(010) Pd₃AgTe surface in P2₁/m, monoclinic, 9.4-Å-thick slab / HSE06 / workfunction: 4.64 eV